Calculated properties

Hg1 Mg1 P4 Si2 (space group I-4) by r2SCAN -> shear modulus G 41 GPa, elastic modulus 106 GPa
Lu6Y6Ni2CuGa3Ge6 (space group P21/m) by r2SCAN -> shear modulus G 50 GPa, elastic modulus 124 GPa
Ni12 Ta1 Ti3 (space group Im-3m) by r2SCAN -> shear modulus G 87 GPa, elastic modulus 231 GPa
Al2 Rh3 S1 (space group I4/mmm) by r2SCAN -> shear modulus G 40 GPa, elastic modulus 100 GPa
Zn11 Zr1 (space group I4$_1$/amd) by r2SCAN -> shear modulus G 44 GPa, elastic modulus 115 GPa
Nb4VS4 (space group I4/m) by r2SCAN -> shear modulus G 62 GPa, elastic modulus 162 GPa
MgInAsTe (space group Pmn21) by r²SCAN+rVV10 -> shear modulus G 19 GPa, elastic modulus 50 GPa
Ge3 K1 Ni4 (space group P4/mmm) by r2SCAN -> shear modulus G 22 GPa, elastic modulus 60 GPa
TiZnAl5As7 (space group P1) by r²SCAN+rVV10 -> shear modulus G 32 GPa, elastic modulus 84 GPa
Al1 In1 Mg1 Te4 (space group I-4) by r²SCAN+rVV10 -> shear modulus G 16 GPa, elastic modulus 41 GPa
B2 O4 Sr1 (space group Pbcn) by r²SCAN+rVV10 -> shear modulus G 40 GPa, elastic modulus 103 GPa
CdGeO$_3$ perovskite by r2SCAN -> shear modulus G 111 GPa, elastic modulus 283 GPa
Cu2 O4 Sr1 (space group P4/mnc) by r²SCAN+U -> shear modulus G 29 GPa, elastic modulus 76 GPa
Be3 Mg1 Po2 Te2 (space group P-4m2) by r²SCAN+rVV10 -> shear modulus G 27 GPa, elastic modulus 69 GPa
KNa3Pb4Te2Se4 (space group R-3m) by r²SCAN+rVV10 -> shear modulus G 15 GPa, elastic modulus 39 GPa
O14 P2 Te3 (space group R-3m) by r²SCAN+D4 -> shear modulus G 39 GPa, elastic modulus 92 GPa